Computed values

| compound | method | remark | CBM of the insulator relative to the semiconductor [eV] | VBM of the semiconductor relative to the insulator [eV] |
|---|---|---|---|---|
| a-BeO/SiGe heterojunction | r2SCAN with hybrid band edges | a learned potential made the glass; this method failed its lab check | 3.646 | 3.808 |